(Ga, Ta)-codoped t-HfO2 (P42/nmc) with dopants on 12.5% and 12.5% of cation sites, respectively, σ = 0, single SQS configuration, Hf24Ga4Ta4O64 by DFT (LDA) (remark: the same calculation in r2SCAN+rVV10 missed its lab check; the tetragonal cell is distorted, and is tetragonal only on average; the cell is held, and may deform if free; functionals disagree widely) => mean static permittivity (at fixed strain) 35.4, lowest principal static permittivity (at fixed strain) 18.3, middle principal static permittivity (at fixed strain) 36.3, highest principal static permittivity (at fixed strain) 51.7
polar orthorhombic Hf0.5Zr0.5O2 doped with 3.12% Ca (cation-site basis) with both compensating (1.56%) and uncompensated (1.56%) vacancies on the O sites, zero stress, single Zr16Hf15CaO62 SQS cell, homogeneous polarization switching with polar and spacer layers interchanged by DFT (LDA) (remark: the same calculation in r2SCAN+rVV10 missed its lab check; real films switch at far lower fields) => intrinsic coercive field from the path's steepest slope (forward) 7.8 MV/cm, intrinsic coercive field from the path's steepest slope (backward) 7.8 MV/cm
Sn–N hydrolysis step in wet etching of surface-oxidized tin nitride by aqueous acid (H3O⁺ on the Sn(OH)3-NHSn(OH)3 cluster), hydrolysis reaction, 3 additional explicit waters, etchant concentration 1 mol/L by PBE0-D3(BJ)/SMD//B3LYP-D4 (remark: this method missed its lab check; rough, as its top isn't a saddle; the metal has fewer neighbors than in many solids, so may react far more easily than its film; the metal may hold too few waters; ωB97M-V's barriers on metals are below measured ones; forms with a further bridge, which can be much lower, were left out) => Gibbs energy barrier at 25 °C (largest rise from the reactants or any minimum reached first) 52.6 kJ/mol, log10 of the Eyring rate per bond in s⁻¹ (25 °C, 1 mol/L of etchant) 3.6
amorphous Al2O3, reaction Al-O + CH3OH → Al-OCH3 + H-O of one molecule with one Al-O bond, at one 1.91 Å bond picked as typical, with the attacked Al bonded to 5 O, and the leaving O to 4 Al at angles of 91°, 92° and 156° to the bond by rev-vdW-DF2 on r2SCAN+rVV10 geometries (remark: the same calculation in r2SCAN+rVV10 missed its lab check on reaction energies; a learned potential made the glass; other bonds change too; the search is unsure in glasses with a metal; the attacked bond doesn't fully break; includes a lasting rearrangement of the glass) => reaction energy (from the free gas and the empty glass, negative if favourable) 3.66 eV
gas-phase reaction Ir(thd)(C2H4)2 + H2 → IrH(C2H4)2 + Hthd, thd: 2,2,6,6-tetramethyl-3,5-heptanedionato by ωB97M-V//PBE0-D3(BJ) (remark: not checked against measurements; the saddle lies below the separated products; oxidative addition wasn't searched) => activation enthalpy at 298 K (one step, from separated reactants) 125.2 kJ/mol, Gibbs energy of activation at 298 K and 1 bar (one step, from separated reactants) 154 kJ/mol, Gibbs energy of activation at 500 K and 1 bar (one step, from separated reactants) 176 kJ/mol, Gibbs energy of activation at 700 K and 1 bar (one step, from separated reactants) 199 kJ/mol
bare C54-phase TiSi2(001), surface Ti atom (bonded to 8 Si, and to F of the adsorbate; 0.1 Å above the adsorbate-free surface's top heavy atom) beside intact adsorbed SiF4, adsorbed at a surface density of 0.64 × 10¹⁴ per cm² by r2SCAN+rVV10 (remark: the thin slab distorts; the surface is metastable, as it has a lower form; a bond of the surface opens) => shortest bond length Ti-Si 2.59 Å, longest bond length Ti-Si 3.06 Å, bond length Ti-F (to the adsorbate) 2.06 Å
reaction Al(Me-amd)* → Al* + Me-amd* on Rh(111), Me-amd: N,N'-dimethylacetamidinate by RPBE//rev-vdW-DF2 => activation barrier from the adsorbed reactant 1.63 eV
Mo [Im-3m], freestanding 1.78 nm thick membrane with (110) surface orientation, made, 8 monolayers by DFT-r2SCAN => relaxed interlayer spacing (layers 1 and 2 from the top) 2.129 Å, relaxed interlayer spacing (layers 2 and 3 from the top) 2.244 Å, relaxed interlayer spacing (layers 3 and 4 from the top) 2.233 Å